P-4m2 phase of InAlP2 with beryllium substituted for 6.25% of its aluminum atoms (6.8×10²⁰ dopants per cm³), ordered alloy, periodic array of neutral dopants, at the undoped r2SCAN lattice, no spin-orbit coupling; TASK on r²SCAN geometries (remark: the same calculation in HSE06 missed its lab check; the band edge that is followed isn't the host's outermost in this method); calculated dopant-induced band-gap change ΔEg between host-derived band edges: -0.013 eV
AlSb in F-43m, #216, in tension along [100], other stresses relaxed; RPBE (remark: not checked against measurements); ε_eng at peak tensile stress: 30 %
GaP(001)-2×2:H, neutral O atom on P's site, one H on each dimer, 1.18 nm² cell; rev-vdW-DF2//r²SCAN+rVV10 (remark: r2SCAN+rVV10 missed its lab check; includes a rearrangement of the surface; the dopant has lost some of that site's bonds); segregation energy from the ninth atomic layer to the top atomic layer (a covered site) (negative if favourable): -1.07 eV; segregation energy from the ninth atomic layer to the top atomic layer (a threefold site next to one anion) (negative if favourable): -0.66 eV; energy change on moving the solute from the ninth to the fifth atomic layer (negative if favourable): -0.22 eV
thermal ALD of Ti5Si3 on Si/Ti-terminated Ti5Si3(0001) from TiCpCl3, then SiH3CH3, doses: 10 Pa for 2 s then 100 Pa for 10 s, with 5 s purges; a mean-field microkinetic model on optB88-vdW//rev-vdW-DF2 (worse than guessing on published processes) (remark: this model missed its lab check; the model has no sink for the precursor's carbon, so any that stays limits growth; no growth of Ti5Si3; that may be false, as this functional puts deposition too far uphill); net growth per cycle (GPC) of Si at 100 °C: 0.00 atoms/nm²; net growth per cycle (GPC) of Ti at 100 °C: 0.00 atoms/nm²
non-passivated (11-20) surface of 4H-SiC, Cl atom (bonded to Si of the surface) of reacted BCl3 (split into BCl2 (on C and Si) and Cl (on Si)), coverage 0.93 per nm²; HSE06 ΔSCF on r²SCAN+rVV10 geometries (remark: not checked against measurements; other products may be lower); Cl 2p3/2 binding energy minus that of Cl bonded to B in gaseous BCl3: -2.75 eV
Cl-terminated Ge(001)-(2×1), reaction Si2H6(g) + Cl* → SiH3* + SiH3Cl(g) (exchange with a surface group; the two bonds swap partners) at a surface Ge atom, 2.56 nm² cell; r²SCAN+rVV10 (remark: not checked against measurements); activation barrier relative to the adsorbed state: 1.89 eV; transition state energy with respect to the isolated reactants: 1.67 eV; energy barrier of the reverse surface reaction, from adsorbed products: 2.55 eV; overall energy barrier including desorption (largest rise from any state to a later one): 1.89 eV
La-for-Si substitution in the near-interface region of SiO2 on polar-oriented 4H-SiC, 0.9 Å into the 4H-SiC from interface 2, the C face, (000-1), of 4H-SiC against SiO2, at a site bonded to 4 C; DFT (r2SCAN) (remark: one site in one model; includes a wider rearrangement of the stack; not converged with the cell's size; its depth differs with its charge); defect level (-1/-3) above EV of 4H-SiC: 1.66 eV
amorphous AlF3 (a-AlF3), ligand transfer F* + AlH(CH3)2 → H* + AlF(CH3)2, which hands H to a top Al atom (originally bonded to 5 F), 1.39 nm² cell; HSE06-D3(BJ)//r²SCAN+rVV10 (remark: r2SCAN+rVV10 missed its lab check on barriers; a higher saddle may lie on the way; a more strongly bound state lies off this path; one site of one small amorphous model; the barrier may be largely the molecule's release from another site); overall barrier including desorption (largest rise from any state to a later one): 1.75 eV
monoclinic HfO2 in P2_1/c, #14, C–Sn defect pair (C_O–Sn_Hf), charge -1, spin 1/2, on the O site with 4 Hf at a mean 2.20 Å, about C1 symmetry, nucleus: Hf with 6 O at 2.03 to 2.28 Å and 1 C at 2.24 Å, 2.24 Å from the atom with the most spin; hybrid DFT (HSE06) (remark: this charge is never the stable one; the isotropic part lacks core polarization); ¹⁷⁷Hf principal hyperfine coupling constant (smallest in magnitude): 56.2 MHz; hafnium-177 hyperfine interaction tensor eigenvalue with the middle absolute value: 58.4 MHz; ¹⁷⁷Hf principal hyperfine coupling constant (largest in magnitude): 81.5 MHz
gas-phase dissociation SiCl(NMe2)⁺ → SiCl + NMe2⁺ (rearranged); ωB97M-V//ωB97X-D3(BJ) (remark: not checked against measurements); ΔE of dissociation at 0 K: 1.19 eV
amorphous phase of InGaZnO4 (270 K/ps quench), O atom (neighbours Ga at 1.88 Å (which has 4 O), Zn at 2.11 Å (5 O), In at 2.19 Å (5 O), In at 2.19 Å (4 O); 4.16 Å from the defect) at an O vacancy holding one H (charge 0; as H on metal; the missing O was bonded to 2 In and 1 Zn; nearest metals In at 2.0 Å, Zn at 2.1 Å, In at 2.6 Å, Ga at 3.2 Å and Ga at 3.3 Å); DFT (r2SCAN) (remark: not checked against measurements; a learned potential made the glass; it may ionize in a larger cell; this form is never the stable one in HSE06); contact hyperfine parameter for O-17: -87.0 MHz; smallest-magnitude principal value of the ¹⁷O hyperfine tensor: -78.0 MHz; intermediate-magnitude principal value of the ¹⁷O hyperfine tensor: -79.0 MHz; principal ¹⁷O hyperfine coupling constant of largest magnitude: -105 MHz
amorphous In-Ga oxide (In:Ga = 2:1), O atom (neighbours Ga at 1.86 Å (which has 4 O), In at 2.25 Å (5 O), In at 2.35 Å (6 O), In at 2.41 Å (6 O); 2.4 Å from the defect) at an O vacancy (charge 0; the missing O was bonded to 1 In and 2 Ga; nearest metals Ga at 1.7 Å, Ga at 2.0 Å, In at 2.4 Å, In at 2.9 Å and Ga at 3.7 Å), 1 eV broadening, energy scale calibrated to ZnO's measured peak; r²SCAN with half a core hole (remark: such values missed their lab check; a learned potential made the glass; it may ionize in a larger cell); photon energy at which the O K-edge absorption cross section first reaches 0.25 Mb: 531.07 eV; center of gravity of the O K-edge absorption from 528 to 548 eV: 538.35 eV; O K-edge NEXAFS peak position (1st of 3): 533.0 eV; absorption peak position E_peak at the O K edge (peak 2 of 3): 539.8 eV; O K-edge absorption peak energy (3rd of 3 peaks): 546.8 eV